According to DFT-LDA, TlAlSe2 (space group I4/mcm) (on the lattice of TlGaSe2) has a modulus of rigidity (Hill average) of 19.70 GPa, a VRH Young's modulus of 50.63 GPa, a C11 of 59.49 GPa, a C12 of 24.27 GPa and a C13 of 22.67 GPa.
According to optB88-vdW, GeC5 (space group P3m1, trigonal) has a formation enthalpy of 0.79 eV/atom.
At the revTPSS level, wurtzite Si0.5Ge0.5 (space group P63mc, hexagonal) shows an atomic volume of 20.9 A^3/atom.
Experimentally, TiO2 (anatase, I41/amd) has an electron mass of 1 m_e (approximate). According to DFT (PBEsol), TiO2 (space group P6222, hexagonal) has an electron effective mass m* of 1.16 m0.
At the optB88-vdW level, Hf2ZrO6 (space group P-3m1, trigonal) shows a computed band gap E_g of 3.64 eV.
According to PBE+D3(BJ), Hg2AsCl (space group P3m1) (remark: doubtful) has a Fermi-surface average of v_F of 3.080 10⁵ m/s.
According to DFT (PBE), PbZn2S2Se (space group P3m1, trigonal) has an atomic volume of 25.2 A^3/atom.
At the PBE+D3(BJ) level, a sheet of ordered HfS0.5Se1.5 shows an electron affinity of 5.08 eV.
According to r2SCAN+D3(BJ), CdHgTe2 (space group P3m1) has a C33 of 73.24 GPa, a C44 of 11.09 GPa, a polycrystalline Poisson's ratio ν (Hill average) of 0.356, a speed of sound (longitudinal, polycrystalline) of 2.975 km/s, a transverse sound velocity v_t of the polycrystalline aggregate of 1.407 km/s and a Debye characteristic temperature from elastic data of 144.5 K.
According to DFT-LDA, ScGa2AlN4 (space group Pm) has an electron effective mass m* of 0.28 m0.
At the DFT-LDA level, TiMoSi4 (space group F222, orthorhombic) (remark: doubtful: it includes the strain energy of another functional's geometry) shows a formation enthalpy of -0.59 eV/atom.
According to hybrid DFT (HSE06), KLaHfO4 (space group P4/nmm, tetragonal) has a computed direct band gap of 5.154 eV.
According to MACE-MPA-0+D3(BJ) (machine-learned potential), YSc2InN4 (space group R3m, rhombohedral) (-2.4% equibiaxial strain in (0001)) has an atomic volume of 11.9 A^3/atom.
At the DFT-LDA level, Mn2PtPd (space group Pmmm) (+3.6% uniaxial strain along [100]) shows a net spin moment of 0.00 Bohr magnetons per atom.
At the DFT (PBEsol) level, NiAl2 (space group I4/mmm) (+1% biaxial strain in the (001) plane) shows a perpendicular strain ε_⊥ along the (001) normal of -0.975 %.
According to DFT (PBEsol), HfZrSi2Se8 (space group I-4m2) has an atomic volume of 24.2 A^3/atom.
At the mBJ level, ordered CdTe0.5Se0.5 (space group P-4m2, tetragonal) ((110) in-plane biaxial strain of -3.6%, no out-of-plane cell relaxation) shows an electron effective mass m* of 0.16 m0.
According to DFT (PBEsol), Co3Cu3Sn2 (space group Amm2, orthorhombic) (-1.5% equibiaxial strain in (001)) has a lattice parameter along the a axis of 4.162 angstrom, a b of 5.259 angstrom, a c-axis length of 9.304 angstrom, a D_calc of 9.864 g cm⁻³, a mean nearest-neighbor separation of 2.521 angstrom and a shortest center-to-vertex distance in the Sn coordination polyhedron of 2.606 angstrom.
At the PET-OMat-S (machine-learned potential) level, FeMoAs2 (space group Pmn21) (-4.5% biaxial strain in the (100) plane, other dimensions held) shows a strain energy E_s of 71.28 meV per atom and a mean in-plane stress σ_∥ (positive = tensile) of -18.30 GPa.
At the hybrid DFT (HSE06) level, Pb3ZrTi2O9 (space group P4mm, tetragonal) (+3% equibiaxial strain in (001)) shows a computed direct band gap of 3.021 eV.
According to DFT (PBE), ZrTi6N7 (space group C2/m) (+1.5% biaxial strain in the (001) plane) has a DOS within ~0.4 eV of E_F of 0.420 states/eV per atom.
At the PBE+D3(BJ) level, ordered VSSe0.5Te0.5 (space group P3m1, trigonal) shows an atomic volume of 18.7 A^3/atom.
According to RPBE, PtCoB2 (space group Pmn21, orthorhombic) (remark: doubtful: it includes the strain energy of another functional's geometry) has a formation enthalpy of -0.12 eV/atom.
At the DFT (PBE) level, ordered AlP0.5As0.5 (space group P-4m2, tetragonal) (+4.5% [100]/[001] shear strain) shows a lowest q = 0 optical phonon frequency ν_opt (minus sign if imaginary) of 120.5 1/cm, a ⟨ε_∞⟩ of 8.846 and a n_avg (long-wavelength limit, mean over directions) of 2.974.